Calculated properties

Crystal & Symmetry & System & Method & Remark & Result \\
\hline
Ge dangling bond backed by Si_2Ge, with added F, in the interface region of SiO₂ on a strain-relaxed Si₀.₇₅Ge₀.₂₅(001) substrate & - & d_int = 0.9 Å (in Si₀.₇₅Ge₀.₂₅, from interface #1) & r²SCAN & one site in one model; the site was built around H, so may be tight; a lower structure may be missing; not checked against measurements & passivation reaction energy (negative if exothermic) exchanging atoms with F2 molecules (Fermi level at mid-gap of Si0.75Ge0.25) -4.09 eV; passivation reaction energy (negative if exothermic) from HF, releasing 1/2 H2 (Fermi level at mid-gap of Si0.75Ge0.25) -1.28 eV \\
indium gallium oxide (amorphous, 1 In per 1 Ga) & - & In atom (bonded to 6 O; 3.99 Å from the defect) at interstitial H (charge -1; as H on metal; nearest metals Ga at 1.7 Å, In at 1.9 Å, Ga at 2.9 Å, Ga at 3.0 Å and In at 3.5 Å) & HSE06 on r²SCAN geometries & such values missed their lab check, which had only other elements; a learned potential made the glass; usually not the lowest form at this charge & quadrupole coupling C_Q of ¹¹⁵In -140 MHz \\
diffusion of the pair of substitutional Cl and a vacancy on Si sites along the coincidence interface of tetragonal MoSi2(110) with β-Si3N4(0001) & - & 3:1 coincidence cell, rotation angle 29.9°, Si₃N₄ strained by 3.1% and 2.8% & RPBE & the same calculation in r2SCAN missed its lab check; an idealized interface & migration barrier (along [-111]) 3.03 eV; migration barrier (in the plane, perpendicular to [-111]) 3.03 eV; migration barrier in the easiest direction minus the bulk's 1.66 eV; migration barrier in the easiest direction minus the bulk's, plus the segregation energy -0.48 eV \\
HZO & Pc, monoclinic & substitutional platinum on the hafnium site (Pt_Hf), polar orthorhombic phase, Hf and Zr in alternate (001) planes, charge -3, spin 1/2, about C1 symmetry, nucleus: O with 2 Zr at 2.05 to 2.19 Å and 1 Hf at 2.15 Å, 2.64 Å from the atom with the most spin & HSE06 & this charge is never the stable one; the sign means little, as η is near 1 & quadrupole coupling eQVzz/h of ¹⁷O -1.31 MHz; field-gradient asymmetry η 0.95 \\
aqueous cleavage of the Ti-N bond of Ti(OH)3-NHTi(OH)3 (a cluster model of the oxidised surface of a nitride of Ti) by two HF & - & with 3 extra waters treated explicitly, 1 mol L⁻¹ preassembled etchant, metal first coordinates the incoming group & ωB97M-V/C-PCM//B3LYP-D4 & this method missed its lab check; the metal has fewer neighbors than in many solids, so may react far more easily than its film; the metal may hold too few waters; ωB97M-V's barriers on metals are below measured ones; forms with a further bridge, which can be much lower, were left out & Gibbs energy barrier at 25 °C (largest rise from the reactants or any minimum reached first) 26.8 kJ/mol; log10 of the Eyring rate per bond in s⁻¹ (25 °C, 1 mol/L of preassociated etchant) 8.1 \\
hexagonal boron nitride & - & nitrogen-on-boron antisite next to a boron vacancy defect (N_B–Vac_B), at the measured lattice, charge +1, spin 1, about C2v symmetry, nucleus: N with 2 N at 1.36 to 1.39 Å, part of the defect and with the most spin, mean of 2 alike & r²SCAN on HSE06 geometries & in a test radical the isotropic part was over 25% off the all-electron value & isotropic ¹⁴N hyperfine coupling a 26.2 MHz; axial ¹⁴N hyperfine coupling b (A∥ = a + 2b) 18.2 MHz \\
cubic titanium mononitride & Fm3̄m, cubic & vacancy-assisted gallium migration, substituting for N, as a complex with a vacant N site & RPBE on r²SCAN geometries & not checked against measurements & solute-vacancy binding energy (positive if they attract) 0.09 eV \\
indium gallium oxide (amorphous, 1 In per 2 Ga) & - & O atom (bonded to 1 In and 2 Ga; 2.85 Å from the defect) (the lower in shift of 2 such) at an O vacancy holding two H (charge +2; as one H on metal and a hydroxyl; the missing O was bonded to 3 Ga; nearest metals Ga at 2.0 Å, Ga at 2.1 Å, Ga at 2.3 Å, Ga at 2.8 Å and Ga at 3.1 Å) & r²SCAN & not checked against measurements; a learned potential made the glass; without the cell's charged background, about 0.2 eV higher per unit of positive charge; with the core hole its sign may differ & initial-state O 1s binding-energy shift (relative to its element's mean in the defect-free film) -0.83 eV; initial-state O 1s binding-energy shift (relative to the same atom without the defect) 0.03 eV \\
Si–O bond cleavage in SiF₃-OGa(OH)₂(H₂O) (gallium silicate cluster model) by H₃PO₄ in aqueous solution & - & associative attack at 1 molar etchant, with 3 more water molecules included explicitly & PBE0-D3(BJ)/SMD//B3LYP-D4 & this method missed its lab check; in ωB97M-V/SMD it lies below a neighboring minimum, so is no barrier from that side; includes the metal's uptake of water; the metal may hold too few waters; forms with a further bridge, which can be much lower, were left out & Gibbs energy of the fourth transition state relative to the separated reactants (2 H transfers, 25 °C) -5.6 kJ/mol \\
monoclinic HfO2 & P21/c & Lu on Hf's site next to Ti on Hf's site, charge 0, spin 1/2, about C1 symmetry & r²SCAN on HSE06 geometries & - & net spin on all the Hf atoms -0.03 electrons; net spin on all the Lu atoms 0.00 electrons; net spin on all the O atoms 1.06 electrons; net spin on all the Ti atoms -0.03 electrons \\
amorphous Ga2O3 & - & Ga atom (bonded to 5 O; to 4 O without the defect; 3.81 Å from the defect) at an O vacancy holding two H (charge 0; as two H on metals; the missing O was bonded to 3 Ga; nearest metals Ga at 1.7 Å, Ga at 2.1 Å, Ga at 2.9 Å, Ga at 3.2 Å and Ga at 3.5 Å) & LAK on r²SCAN geometries & such values missed their lab check; a learned potential made the glass & quadrupole coupling C_Q of ⁷¹Ga -26.7 MHz \\
layered hexagonal AlN alloyed with Be and Ti (8.33% and 8.33% of the cation sublattice, respectively), flat layers imposed & - & unstressed, disorder represented by a single Al₄₀Be₄Ti₄N₄₈ quasirandom cell & r²SCAN+rVV10 & - & effective coordination number of Al 4.6; mean bond length of Al 1.938 Å; effective coordination number of Be 3.7; mean bond length of Be 1.852 Å; effective coordination number of Ti 4.6; mean bond length of Ti 1.956 Å \\
low-density amorphous InGaZnO₄ (4.75 g/cm³) & - & Ga atom (bonded to 4 O; 3.03 Å from the defect) at an O vacancy holding two H (charge 0; as two H on metals; the missing O was bonded to 2 In, 1 Ga and 1 Zn; nearest metals In at 2.0 Å, Ga at 2.3 Å, Zn at 2.6 Å, In at 2.6 Å and Zn at 3.5 Å) & HSE06 on r²SCAN geometries & such values missed their lab check; a learned potential made the glass; includes a lasting rearrangement of the glass & quadrupole coupling C_Q of ⁷¹Ga -20.2 MHz \\
the aqueous equilibrium [Ce(C4H4O6)(H2O)6]⁺ ⇌ [Ce(C4H4O6)(OH)(H2O)5] + H⁺ & - & ligand, in any protonation state: L-tartrate & LC-ωPBE-D3(BJ)/SMD//B3LYP-D4 with no outer waters and a literature proton hydration energy & the same calculation in ωB97M-V/SMD missed its lab check; the method's mean absolute error on like measurements is 4.1 log units & pKa at 25 °C 12.0 \\
monoclinic ZrO2 & P21/c & C on O's site next to Ti on Zr's site, in its lowest form at each charge & HSE06 & its two charges lie on unlike sites or axes; not checked against measurements & transition level above valence band (+2/-2) 3.24 eV; pressure coefficient of the transition level's height above the valence band (+2/-2) 8 meV/GPa; pressure coefficient of the transition level's depth below the conduction band (+2/-2) -11 meV/GPa \\
gaseous ZnMe2(OMe2) & - & name: (dimethyl ether)dimethylzinc & G0W0@ωB97X-D3(BJ)//ωB97X-D3(BJ) & - & binding energy of occupied level 1 (counted from the highest, with levels of like energy grouped) 8.9 eV \\
wurtzite GaN & P63mc & In on Ga's site next to Mn on Ga's site, charge +2, spin 1, about C1 symmetry, nucleus: In with 4 N at 2.08 to 2.18 Å, part of the defect, 3.25 Å from the atom with the most spin & DD-PBE0 on HSE06 geometries & - & quadrupole coupling eQVzz/h of ¹¹⁵In 218 MHz; net spin on the atom (in its Voronoi cell) 0.009 electrons \\
AlAs & F-43m & Zn on Al's site at the Al core of the 90° Shockley partial, Burgers vector 1/6⟨112⟩, line along ⟨110⟩, glide plane (111), core structure: glide set, with the double-period reconstruction, one defect per 16.1 Å of line & HSE06 on r²SCAN geometries & not checked against measurements; includes the potential of a charged line, which depends on the cell & transition level above the bulk valence band (+1/-1, at the core) 1.52 eV \\
hydroxylated wurtzite ZnO(0001) surface with 5.6 OH per nm² in bridge sites & - & surface O atom (bonded to Zn, and to Ti of the adsorbate; 0.6 Å above the adsorbate-free surface's top heavy atom) beside the adsorbed product of the step O-H* + Ti(OiPr)4 → O-Ti(OiPr)3* + iPrOH, surface concentration Γ = 0.92 nm⁻² & r²SCAN on r²SCAN+rVV10 geometries & the slab has an unscreened polarization field; the product may have lower forms & Bader charge of O (ground state) -1.11 e; Bader charge of O (with the core hole, counting its charge) -0.69 e \\
the gas-phase abstraction GeH4 + Br → GeH3 + HBr & - & - & ωB97X-D3(BJ) & - & Ge-H distance (reacting bond in the first reactant) 1.53 Å; Ge-H Mayer bond order (reacting bond in the first reactant) 0.96; Hirshfeld charge on the Ge in the first reactant 0.24 e \\
Ag-doped Mo(100) (one substitutional dopant, site 1.4 Å below the surface) & - & - & rev-vdW-DF2 & this method missed its lab check on pure metals; run without spin, though it may be magnetic & substitution energy (Ag taken from solid Ag, Mo returned to solid Mo) 1.43 eV; segregation energy (from the like site 4.6 Å deep, negative if this site is favored) -0.57 eV \\
gallium zinc oxide (amorphous, 2 Ga per 1 Zn) & - & O atom (bonded to 2 Ga and 1 Zn at 1.80 to 1.97 Å), pristine structure from quench run 4 & r²SCAN & such values missed their lab check; a learned potential made the glass & quadrupole coupling C_Q of ¹⁷O 5.23 MHz; field-gradient asymmetry η 0.41 \\
gas-phase ligand exchange AlH(CH3CH(CH3)O)(CH3) + SiH4 → AlH2(CH3CH(CH3)O) + SiH3CH3 & - & - & transition-state theory with Eckart tunneling on CCSD(T)//ωB97X-D3(BJ) & not checked against measurements & log10 of the rate constant in cm³ molecule⁻¹ s⁻¹ (100 °C, high-pressure limit) -30.6; log10 of the rate constant in cm³ molecule⁻¹ s⁻¹ (200 °C, high-pressure limit) -27.1; log10 of the rate constant in cm³ molecule⁻¹ s⁻¹ (300 °C, high-pressure limit) -24.8; log10 of the rate constant in cm³ molecule⁻¹ s⁻¹ (400 °C, high-pressure limit) -23.2 \\
unmodified rhodium (111) & - & ordered monolayer of the carboxylic acid C9H18O2 (R-COOH → RCOO* + ½ H2, R = octyl), 4.6 molecules/nm², 2 per cell & optB88-vdW on rev-vdW-DF2 geometries & not checked against measurements & reaction energy per molecule (from the uncoated surface and the gas, negative if favourable) -1.81 eV \\
unmodified aluminum (111) & - & ordered monolayer of the carboxylic acid C5H10O2 (R-COOH → RCOO* + ½ H2, R = butyl), 4.15 molecules/nm², 2 per cell & rev-vdW-DF2 & this kind of calculation missed its lab check; such changes were mostly too negative; a thicker slab binds a little more weakly & change in work function on coating -1.63 eV \\
gas-phase reaction Sn(allyl)Cl3 → SnCl3 + allyl & - & - & a collision-limit estimate on CCSD(T)//PBE0-D3(BJ) & not checked against measurements; the program warned about an electronic state & log10 of an upper bound on the high-pressure rate constant in s⁻¹ (300 °C) -1.9; log10 of an upper bound on the high-pressure rate constant in s⁻¹ (400 °C) 1.2 \\
indium gallium oxide (amorphous, 1 In per 5 Ga) & - & O atom (neighbours Ga at 1.86 Å (which has 4 O), Ga at 2.03 Å (5 O), Ga at 2.13 Å (5 O), Ga at 2.17 Å (5 O)), non-defective cell, melt-quench realization 1, spectrum broadened by 1 eV, photon energies calibrated using the experimental ZnO peak & LAK with a full core hole on r²SCAN geometries & not checked against measurements; a learned potential made the glass & peak cross-section of the O K-edge absorption (1st of 4 peaks) 1.32 Mb; peak cross-section of the O K-edge absorption (2nd of 4 peaks) 0.84 Mb; peak cross-section of the O K-edge absorption (3rd of 4 peaks) 0.65 Mb; peak cross-section of the O K-edge absorption (4th of 4 peaks) 0.39 Mb \\
cubic beryllium selenide & F4̄3m, cubic & tensile axis ∥ [100], all other σ_ij = 0 & PBEsol & past the first instability in r2SCAN & true tensile stress (at 45% tensile strain) 35.0 GPa; true tensile stress (at 47.5% tensile strain) 35.3 GPa; true tensile stress (at 50% tensile strain) 35.2 GPa; true tensile stress (at 52.5% tensile strain) 34.9 GPa; true tensile stress (at 55% tensile strain) 34.1 GPa \\
the reaction Mo(C6H6)2(g) + NH3(g) → MoN(s) + 6 C2H2(g) + 3/2 H2(g) & - & - & RPBE//rev-vdW-DF2 & this method missed its lab check, putting depositions too far uphill & electronic reaction energy 11.75 eV; reaction free energy with each gas at 1 bar (200 °C) 6.53 eV; reaction free energy with each gas at 1 bar (300 °C) 5.61 eV; reaction free energy with each gas at 1 bar (400 °C) 4.68 eV \\
Sn(NMe2)4 adsorbed on Ge(100)-(2×1), with one OH and one H on each dimer, and every OH on the same side of the row & - & coverage 0.78 per nm², reacted: SnC8H25N4O (with OH from the surface, on Ge) & RPBE-D3//r²SCAN+rVV10 & not checked against measurements; other products may be lower & reactive adsorption energy from the gas (negative if exothermic) -0.99 eV \\
amorphous In-Zn oxide (In:Zn = 5:1) & - & In atom (bonded to 6 O; 3.54 Å from the defect) at an O vacancy holding one H (charge +1; as H on metal; the missing O was bonded to 4 In; nearest metals In at 2.1 Å, In at 2.2 Å, In at 2.2 Å, In at 2.4 Å and In at 3.8 Å) & r²SCAN & not checked against measurements; a learned potential made the glass; includes a lasting rearrangement of the glass; without the cell's charged background, about 0.2 eV higher per unit of positive charge; with the core hole its sign may differ & initial-state In 1s binding-energy shift (relative to its element's mean in the defect-free film) -0.22 eV; initial-state In 1s binding-energy shift (relative to the same atom without the defect) -0.12 eV \\
Ni(111) step in which adsorbed Zn(Me-amd)(C₂H₅) loses C₂H₅, with Zn(Me-amd) and C₂H₅ both staying adsorbed & - & Me-amd: N,N'-dimethylacetamidinate & RPBE//rev-vdW-DF2 & only an estimate, as no saddle converged & activation barrier from the adsorbed reactant 0.48 eV; energy of the transition state relative to the gas-phase reactant 0.36 eV \\